Computed values

When the reaction 3 Ni(tmeda)Cl2(g) + 1/2 [AlCl3]2(g) + 9/2 H2(g) → Ni3Al(s) + 3 tmeda(g) + 9 HCl(g) (tmeda: tetramethylethylenediamine) is calculated with ωB97M(2) with measured sublimation enthalpies and rev-vdW-DF2's formation energy of the solid (remark: the same calculation in ωB97M-V missed its lab check), the heat of reaction at 298 K (ΔH) is 6.38 eV.
When the reaction HCOOH* → HCOO* + H* on Rh(111) precovered with 2.5 Me-amd per nm² (1.57 nm² cell, Me-amd: N,N'-dimethylacetamidinate) is calculated with RPBE//rev-vdW-DF2 (remark: any barrier to entering the layer is left out), the apparent activation energy relative to the gas-phase reactant is 0.58 eV.
When the reaction Mo(cyclo[CCHCHCHCH])(Cp)* → Mo(Cp)* + cyclo[CCHCHCHCH]* on Mo/Si-terminated tetragonal MoSi2(110) is calculated with optB88-vdW//rev-vdW-DF2 (remark: this method puts whole depositions too far uphill; an adsorbate's ring lies on the surface, and has nearly left its metal), the surface reaction energy ΔE, each adsorbate in its own cell is 0.21 eV.
We ran PBEsol on HSE06 geometries on silver at the indium position in cubic indium(III) oxide (charge -1, spin 1/2, on the In site with 6 O at a mean 2.19 Å, about C2 symmetry, nucleus: In with 6 O at 2.15 to 2.23 Å, 3.34 Å from the atom with the most spin, mean of 2 alike) (remark: the isotropic part lacks core polarization) and found that its Fermi contact hyperfine parameter a of ¹¹⁵In is -47.2 MHz and its b(¹¹⁵In) (A∥ = a + 2b) is 1.07 MHz.
We ran r2SCAN+rVV10//rev-vdW-DF2 on the reaction 2 ScSi(s) + Si2Cl6(g) → 2 ScCl3(s) + 4 Si(s) (remark: not checked against measurements) and found that its electronic reaction energy ΔE$_{r}$ is -6.19 eV, its ΔG$_{rxn}$ (200 °C, each gas at 1 bar) is -5.13 eV, its ΔG$_{rxn}$ (300 °C, each gas at 1 bar) is -4.92 eV and its ΔG$_{rxn}$ (400 °C, each gas at 1 bar) is -4.73 eV.
We ran CCSD(T)//ωB97X-D3(BJ) on gas-phase ligand exchange between CoCl$_{2}$ and SiH$_{2}$I$_{2}$ to form CoClI and SiH$_{2}$ClI (remark: not checked against measurements) and found that its enthalpy of reaction at 298 K is -27.3 kJ/mol.
We ran hybrid DFT (HSE06) on the Si-Si + 2F complex at a regular bond near the Si$_{4}$O$_{5}$N$_{2}$/Si(001) interface (0.1 Å into the a-Si$_{4}$O$_{5}$N$_{2}$ from interface 2) (remark: one site in one model) and found that its integrated spin density in charge state 0 is 0.00 Bohr magnetons.
We ran r2SCAN+rVV10 on sphalerite-type AlN with Sr and Si occupying 4.17% and 4.17% of the cation sublattice, respectively (fully relaxed Al$_{44}$Sr$_{2}$Si$_{2}$N$_{48}$ supercell, one special quasi-random structure) and found that its average QTAIM atomic charge of Al is 2.49 e, its average QTAIM atomic charge of Si is 3.13 e, its average QTAIM atomic charge of Sr is 1.37 e and its average QTAIM atomic charge of N is -2.47 e.